Tm on In's site in InAlN2 (space group Pna21) (in equilibrium with the phases into which the crystal would decompose) was studied in r2SCAN with HSE06 band edges, where its formation energy with Fermi level in mid gap equals 0.71 eV.
Within r2SCAN with HSE06 band edges, the V_Se defect in ordered AgAlSe₀.₅S₁.₅ (space group C2) (at the allowed chemical potentials that minimize its formation energy) is found to have a formation energy with Fermi level in mid gap of 2.28 eV.
N on Se's site in Cu2CdSiTeSe3 (space group Cm) (site 2a at 0.89 0 0.74, in the growth that favours it most) was studied in r2SCAN with HSE06 band edges, where its formation energy with Fermi level in mid gap equals 2.78 eV.
Within r2SCAN with HSE06 band edges, the C_O defect in Sc₂(SeO₃)₂(SeO₄) (space group P2₁/c) (Wyckoff position 4e at (0.27, 0.72, 0.88), chemical potentials fixed by the host's decomposition products) is found to have a formation energy with Fermi level in mid gap of 4.38 eV.